LaTa2Fe3 intermetallic (P4/mmm), (1 1 0) face, d_slab = 4.3 Å by HISS → N(E) within ~0.2 eV of E_F 0.337 states/eV per atom, spin polarization near the Fermi level -16.69 %, largest on-site spin moment 2.807 μ_B
La2SbTe3(1 0 0) surface (P4/nmm), d_slab = 4.4 Å by LDA → N(E) within ~0.2 eV of E_F 0.557 states/eV per atom
V5Mo intermetallic (C2/m), (1 0 0) face, d_slab = 11.0 Å by HISS → N(E) within ~0.2 eV of E_F 0.748 states/eV per atom
Ti2NbIn intermetallic (Fm-3m), (1 1 0) face, d_slab = 4.6 Å by MS-PBEl → N(E) within ~0.2 eV of E_F 1.342 states/eV per atom
lanthanum hafnium arsenide La4HfAs5 (I4), (1 1 0) face, d_slab = 13.3 Å by HSE06 → N(E) within ~0.2 eV of E_F 0.207 states/eV per atom
hafnium cobalt silicide HfCoSi3 (Cmmm), (1 0 0) face, d_slab = 5.7 Å by PBEsol → N(E) within ~0.2 eV of E_F 0.699 states/eV per atom
CrIr3 intermetallic (Pmmn), (0 0 1) face, d_slab = 9.3 Å by HSE06 → N(E) within ~0.2 eV of E_F 0.808 states/eV per atom
La2Sc4Ge3O2(1 0 1) surface (I4/mmm), d_slab = 8.4 Å by r2SCAN+rVV10 → N(E) within ~0.2 eV of E_F 0.600 states/eV per atom
VCr3 intermetallic (Cmcm), (0 0 1) face, d_slab = 4.0 Å by r2SCAN+rVV10 → N(E) within ~0.2 eV of E_F 1.298 states/eV per atom
RhGa4 (P-421c), (001) surface, 6.5 Å film by HSE06 → N(E) within ~0.2 eV of E_F 0.419 states/eV per atom
Ti5C4O (Immm) by r2SCAN → N(E) within ~0.2 eV of E_F 0.253 states/eV per atom
zirconium niobium selenide Zr3NbSe8 (R-3m), nanosheet, 2-layer stack by rev-vdW-DF2 → N(E) within ~0.2 eV of E_F 0.384 states/eV per atom
NbRh intermetallic (P21/m), (0 1 0) face, d_slab = 11.4 Å by LDA → N(E) within ~0.2 eV of E_F 1.006 states/eV per atom
Ba2IrPdIn4 (Amm2), (110) surface, 9.8 Å film by TASK → N(E) within ~0.2 eV of E_F 0.487 states/eV per atom
Pd4Ni intermetallic (I4/mmm), (0 0 1) face, d_slab = 9.3 Å by PBEsol (remark: doubtful: two programs disagree under PBEsol) → N(E) within ~0.2 eV of E_F 1.600 states/eV per atom, largest on-site spin moment 0.899 μ_B
HfTaSi2C4 (P3m1) by r2SCAN+SOC → N(E) within ~0.2 eV of E_F 0.347 states/eV per atom
HfNb2CN2(1 1 0) surface (I4mm), d_slab = 6.7 Å by r2SCAN → N(E) within ~0.2 eV of E_F 0.343 states/eV per atom
barium palladium silicide BaPdSi3 (I4mm), (1 0 0) face, d_slab = 8.7 Å by HSE06 (remark: doubtful) → N(E) within ~0.2 eV of E_F 0.300 states/eV per atom
Pd5Sn2 intermetallic (Ibam), (0 1 0) face, d_slab = 12.5 Å by PBEsol (remark: doubtful) → N(E) within ~0.2 eV of E_F 0.474 states/eV per atom
palladium tin selenide PdSnSe4 (P2/m) by HSE06+D3(BJ) → N(E) within ~0.2 eV of E_F 0.065 states/eV per atom
CoPt (P4/nmm), (101) surface, 10.0 Å film by PBEsol → N(E) within ~0.2 eV of E_F 1.057 states/eV per atom, spin polarization near the Fermi level -49.70 %, largest on-site spin moment 1.968 μ_B
molybdenum dioxide, (110) slab, ~10 Å thick, outermost O replaced by S by optB88-vdW → N(E) within ~0.2 eV of E_F 0.563 states/eV per atom
AgCu4Al2 intermetallic, (100) slab, ~8 Å thick, indexed on the ordered crystal's axes, outermost Ag replaced by Ir by optB88-vdW → N(E) within ~0.2 eV of E_F 0.391 states/eV per atom
MoAl2 intermetallic (Cmcm), (0 0 1) face, d_slab = 7.3 Å by r2SCAN → N(E) within ~0.2 eV of E_F 0.690 states/eV per atom